Computed values

Compound, Space group, System, Method, Remark, Result
wurtzite GaN, P63mc, "Cd on Ga's site next to interstitial F, charge -1, spin 1/2, about C1 symmetry, nucleus: Ga with 4 N at 1.96 to 2.02 Å and 1 F at 1.99 Å, 2.02 Å from the atom with the most spin", PBEsol on HSE06 geometries, -, nuclear quadrupole coupling constant (NQCC) of gallium-69 15.0 MHz; spin density integrated over the atom's Voronoi cell -0.003 electrons
a-Ga-Zn-O (cation ratio Ga:Zn = 1:2), -, "Zn atom (bonded to 4 O at 1.91 to 2.14 Å), sample 5, generated by quenching, no defect introduced", HSE06 on r2SCAN geometries, such values missed their lab check; a learned potential made the glass, nuclear quadrupole coupling constant C_Q of ⁶⁷Zn 25.6 MHz